DFT results

| Crystal | System | Functional | Remark | Mole fraction at the temperature giving a vapor pressure of 1 Torr |
|---|---|---|---|---|
| gaseous Cd2(C12H28NP2Se2)2(Me)2 in the saturated vapor over solid Cd2(C12H28NP2Se2)2(Me)2 (C12H28NP2Se2 has SMILES CC(C)P(=[Se])(N=P([Se-])(C(C)C)C(C)C)C(C)C) | molecular crystal, SG P-1, 1 f.u./primitive cell | PBE0-D4//rev-vdW-DF2 | the same calculation in rev-vdW-DF2 missed its lab check on differences between like compounds; melting and decomposition are ignored; this method overstates metal-organics' vapor pressures, on average over tenfold | 6.3e-07 |
| gaseous BeCl2 in the saturated vapor over solid BeCl2 | framework structure, space group I41/acd, 16 formula units per primitive cell | r2SCAN-D4//rev-vdW-DF2 | the same calculation in rev-vdW-DF2 missed its lab check on differences between like compounds; melting and decomposition are ignored | 0.59 |
| gaseous V2(OiPr)8 in the saturated vapor over solid V2(OiPr)8 | molecular crystal, space group P-1, 1 formula unit per primitive cell | rev-vdW-DF2 | this method missed its lab check on differences between like compounds; melting and decomposition are ignored; this method overstates metal-organics' vapor pressures, on average over tenfold; this functional's sublimation energies depend on the pseudopotentials | 2.1e-07 |
| gaseous NbC13H31O5 in the saturated vapor over solid Nb2(OiPr)8(OMe)2 | hypothetical P-1 molecular crystal with the packing of its Ta counterpart, primitive cell with Z = 1 | r2SCAN-D4//rev-vdW-DF2 | the same calculation in rev-vdW-DF2 missed its lab check on differences between like compounds; melting and decomposition are ignored; this method overstates metal-organics' vapor pressures, on average over tenfold; a very soft mode may overstate the entropy and pressure | 0.85 |
| gaseous CuC10H21N2 in the saturated vapor over solid Cu2(C10H21N2)2 (C10H21N2 has SMILES CCC(C)N=C(C)[N-]C(C)CC) | molecular crystal, sp. gr. C2/c, Z_prim = 2, one ordered configuration of the disordered crystal | r2SCAN-D4//rev-vdW-DF2 | the same calculation in rev-vdW-DF2 missed its lab check on differences between like compounds; melting and decomposition are ignored; this method overstates metal-organics' vapor pressures, on average over tenfold; the crystal's structure is less sure, from a coarse mesh; a very soft mode may overstate the entropy and pressure | 9.5e-23 |